DFT results

Compound, Symmetry, System, Theory, Remark, E_form [eV]
In2Bi2Se5, P-3m1, "neutral Se vacancy (next to 6 In), 36-atom cell, from the pure elements", optB88-vdW, doubtful: it includes the strain energy of another functional's geometry, 1.3
Zn2PBr, "I-42d, tetragonal", "neutral Br-on-P antisite defect (Br_P), 32-atom cell, from the pure elements", r2SCAN+D3(BJ), doubtful: it includes the strain energy of another functional's geometry, 2.9
CrNbN, "P4/nmm, tetragonal", "neutral Nb monovacancy (V_Nb), 24-atom cell, from the pure elements", PET-MAD-S 1.6 (machine-learned potential), -, 3.4
Ga3Sc2YN6, "C2/m, monoclinic", "neutral N monovacancy (V_N) (site 1 of 2), 36-atom cell, from the pure elements", r2SCAN+D3(BJ), -, 3.9
CaAuBi, Cmc21, "neutral Au vacancy, 24-atom cell, from the pure elements", DFT (r2SCAN), -, 0.4
Mn2MgCl6, "C2/m, monoclinic", "neutral Mg monovacancy (V_Mg), 36-atom cell, from the pure elements", rVV10, not the ground state, 4.8
InSrB2O6, "R-3, rhombohedral", "neutral B monovacancy (V_B), 40-atom cell, from the pure elements", DFT (r2SCAN), -, 6.5
CrLaF6, "Fm-3m, cubic", "neutral Cr-on-La antisite defect (Cr_La), 32-atom cell, from the pure elements", r2SCAN+rVV10, -, 8.1
SnTiMg2, "P4/mmm, tetragonal", "neutral Ti-on-Mg antisite defect (Ti_Mg), 32-atom cell, from the pure elements", DFT (PBEsol), -, 0.0
Co3NiSi8, C2/m, "neutral Si vacancy (site 4 of 4), 36-atom cell, from the pure elements", SevenNet-l3i5 (machine-learned potential), -, 1.8
Si3C2Ge, "Pmn2_1, orthorhombic", "neutral C self-interstitial (C_i), 24-atom cell, from the pure elements", DFT-LDA, doubtful: it includes the strain energy of another functional's geometry, 1.8
YHfPt6, P4/mmm, "neutral Y vacancy, 32-atom cell, from the pure elements", hybrid DFT (HSE06), doubtful: it includes the strain energy of another functional's geometry, 6.2
SnYMg14, "P-6m2, hexagonal", "neutral Y-on-Mg antisite defect (Y_Mg) (next to 10 Mg and 2 Y), 32-atom cell, from the pure elements", MACE-MPA-0 (machine-learned potential), -, 0.1
Al6Pd5, "C2/m, monoclinic", "neutral Pd-on-Al antisite defect (Pd_Al) (13-fold site), 33-atom cell, Al-rich", MS0, doubtful: it includes the strain energy of another functional's geometry, 2.9
ScSb, P63/mmc, "neutral Sc-on-Sb antisite (site 2 of 2), 32-atom cell, Sb-rich", rMS-RPBEl, doubtful: it includes the strain energy of another functional's geometry, 6.1
AlGaIn2N4, "P-42m, tetragonal", "neutral Al-on-In antisite defect (Al_In), 32-atom cell, from the pure elements", hybrid DFT (HSE06), -, -3.0